When atomic O adsorbed on Ru(0001) precovered with 2.0 tmm per nm² (1.02 nm² cell, tmm: trimethylenemethane) is calculated with rev-vdW-DF2 (remark: this method missed its lab check on clean surfaces), the ΔE_form (ref. H₂O(g) and H₂(g)) is -0.56 eV and the change in adsorption energy relative to the clean surface (positive = weaker binding) is 0.08 eV.

We ran HSE06 on H interstitial defect in a low-density amorphous InGaZnO₄ network (4.75 g cm⁻³) (O of the OH group coordinated to 1 In + 2 Zn, avg. of 7 sites, ε_F at CBM, vs. 1/2 H₂) (remark: a learned potential made the glass; not checked against measurements) and found that its E_form, charge state +1 is -0.58 eV.

We ran RPBE//rev-vdW-DF2 on OH adsorbed on the Mo(110) surface precovered with 5.3 × 10^14 Cl atoms/cm² (surface cell area 1.12 nm²) (remark: the same calculation in rev-vdW-DF2 missed its lab check on clean surfaces) and found that its ΔE_form (ref. H₂O(g) and H₂(g)) is -0.52 eV and its change in adsorption energy relative to the clean surface (positive = weaker binding) is 0.36 eV.